First-principles data

Compound, Space group, Case, Method, Remark, Isotropic ¹¹⁹Sn hyperfine coupling constant A_iso [MHz], ¹¹⁹Sn dipolar hyperfine coupling T (A∥ = a_iso + 2T) [MHz]
rutile SnO2, -, "vacancy–Ta defect pair (V_Sn–Ta_Sn), charge -2, spin 1/2, about C1 symmetry, nucleus: Sn with 6 O at 2.06 to 2.08 Å, 3.57 Å from the atom with the most spin", r2SCAN on HSE06 geometries, the isotropic part lacks core polarization, 34.4, -0.99
monoclinic HfO2, "P2_1/c, monoclinic", "W–Sn defect pair (W_Hf–Sn_Hf), charge 0, spin 1, about C1 symmetry, nucleus: Sn with 7 O at 2.03 to 2.35 Å, part of the defect, 3.41 Å from the atom with the most spin", HSE06 hybrid DFT, the isotropic part lacks core polarization, -407, -4.44